Computed values

compound  space group  case  functional  remark  result
ZrTa<sub>3</sub>C<sub>4</sub>  C2/m, no. 12  -  r²SCAN  -  minimum first-shell distance around Zr 2.304 Å; maximum first-shell bond length around zirconium 2.308 Å
Zr<sub>2</sub>CoGe  P2<sub>1</sub>/m, no. 11  -  r²SCAN  -  minimum first-shell distance around Zr 2.619 Å; maximum first-shell bond length around zirconium 3.044 Å
Zr2WTiTe8  C2/m  -  r²SCAN+rVV10  -  minimum first-shell distance around Zr 2.865 Å; maximum first-shell bond length around zirconium 2.890 Å
Zr<sub>3</sub>TiSe<sub>2</sub>Te<sub>6</sub>  P2/m, no. 10  -  r²SCAN+D3(BJ)  -  minimum first-shell distance around Zr 2.676 Å; maximum first-shell bond length around zirconium 2.917 Å
Zr<sub>2</sub>Pt<sub>2</sub>GaAl  P-6m2, no. 187  shear strain of +6.75% between the [1-100] and [0001] directions  r²SCAN  doubtful  minimum first-shell distance around Zr 2.888 Å